Crystal & Space group & System & Theory & Calculated direct gap Eg,dir [eV] \\
\hline
SnCd2GeO6 & #146 & ε_biax = +2.4% in the (0001) plane & HSE06@PBE & 2.393 \\
Al2InP3 & #156 & at a pressure of 8 GPa & DFT (PBE) & 2.180 \\
La2ZnP2Te & #187 & - & HSE06@PBE & 2.421 \\
AlBAs2 & #160 & fixed GaBAs2 cell & DFT (PBEsol) & 0.562 \\